Calculated properties

r²SCAN predicts that V on AlSb(001) has an interface energy of 0.528 J m⁻².
r²SCAN predicts that ScSi in contact with InAlAs2(001) has an interface energy of -0.709 J m⁻².
r²SCAN gives Zr on InAlP2(001) an interface energy of -1.72 J m⁻².
r²SCAN gives Tm in contact with SiGe(001) an interface energy of -2.78 J m⁻².
r²SCAN gives IrSi in contact with AlGaSb2(110) an interface energy of 0.760 J m⁻².
r²SCAN predicts that CaGe on Ge(001) has an interface energy of 0.631 J m⁻².
r²SCAN gives RhGe on AlGaAs2(110) an interface energy of 0.869 J m⁻².
r²SCAN predicts that Sb on GaP(110) has an interface energy of 0.628 J m⁻².
r²SCAN gives PtGe in contact with Ge(110) an interface energy of 0.667 J m⁻².
r²SCAN predicts that Pt in contact with GaP(001) has an interface energy of -0.672 J m⁻².
r²SCAN gives Sc3Si5 in contact with GaP(001) an interface energy of 0.101 J m⁻².
r²SCAN predicts that Au in contact with Cd2SeTe(001) has an interface energy of 0.606 J m⁻².
r²SCAN gives Bi on CdSe(0001) an interface energy of 0.503 J m⁻².
r²SCAN predicts that V in contact with CdZnTe2(110) has an interface energy of 0.710 J m⁻².
r²SCAN predicts that Ca on InAs(110) has an interface energy of -3.35 J m⁻².
r²SCAN predicts that Pd in contact with CdZnTe2(110) has an interface energy of -0.157 J m⁻².